Calculated properties

amorphous InGaZnO4 (cooled at 270 K/ps), O atom (bonded to 2 In, 1 Ga and 1 Zn at 1.89 to 2.21 Å), defect-free, quenched sample 8 by LAK on r2SCAN geometries (remark: such values missed their lab check; a learned potential made the glass) -> ¹⁷O quadrupole coupling constant (C_Q) 2.69 MHz